copper interstitial in amorphous Pd80Si20 (relaxed from the largest voids, mean over sites) was studied in PBEsol on r2SCAN geometries (remark: the same calculation in r2SCAN missed its lab check; a learned potential made the glass; some hops end in hardly any well; single hops understate the barrier to diffusion), where its lowest single-hop migration barrier equals 0.97 eV.
Within RPBE on r2SCAN geometries, an extra Ta atom in amorphous WN (relaxed from the largest voids, mean over sites) (remark: the same calculation in r2SCAN missed its lab check; a learned potential made the glass; other atoms move most in some hops; single hops understate the barrier to diffusion) is found to have a lowest single-hop migration barrier of 1.38 eV and a solution energy at the easiest hop's saddle against bulk Ta of 0.56 eV.
silver interstitial in amorphous Ta40W35Si25 (relaxed from the largest voids, mean over sites) was studied in r2SCAN (remark: this method missed its lab check; a learned potential made the glass; other atoms move most in some hops; the glass settled further at some sites; single hops understate the barrier to diffusion), where its lowest single-hop migration barrier equals 1.36 eV and its solution energy at the easiest hop's saddle against bulk Ag equals 3.32 eV.
molybdenum interstitial in amorphous Ru50Zr50 (relaxed from the largest voids, mean over sites) was studied in RPBE on r2SCAN geometries (remark: the same calculation in r2SCAN missed its lab check; a learned potential made the glass; some hops end in hardly any well; other atoms move most in some hops; some hops don't start from their lowest state; single hops understate the barrier to diffusion), where its lowest single-hop migration barrier equals 0.92 eV.
Within PBEsol on r2SCAN geometries, iridium interstitial in amorphous W2C (relaxed from the largest voids, mean over sites) (remark: the same calculation in r2SCAN missed its lab check; a learned potential made the glass; the glass settled further at some sites; other atoms move most in some hops; single hops understate the barrier to diffusion) is found to have a lowest single-hop migration barrier of 1.95 eV and a solution energy at the easiest hop's saddle against bulk Ir of 2.36 eV.
Within PBEsol on r2SCAN geometries, iridium interstitial in amorphous Ta4N (relaxed from the largest voids, mean over sites) (remark: the same calculation in r2SCAN missed its lab check; a learned potential made the glass; other atoms move most in some hops; single hops understate the barrier to diffusion) is found to have a lowest single-hop migration barrier of 2.25 eV and a solution energy at the easiest hop's saddle against bulk Ir of 1.02 eV.
zinc interstitial in amorphous TaN (relaxed from the largest voids, mean over sites) was studied in r2SCAN (remark: this method missed its lab check; a learned potential made the glass; the glass settled further at some sites; single hops understate the barrier to diffusion), where its lowest single-hop migration barrier equals 1.39 eV and its solution energy at the easiest hop's saddle against bulk Zn equals 2.70 eV.
Within RPBE on r2SCAN geometries, an extra Ti atom in amorphous TaC (relaxed from the largest voids, mean over sites) (remark: the same calculation in r2SCAN missed its lab check; a learned potential made the glass; the glass settled further at some sites; other atoms move most in some hops; single hops understate the barrier to diffusion) is found to have a lowest single-hop migration barrier of 2.18 eV and a solution energy at the easiest hop's saddle against bulk Ti of 0.17 eV.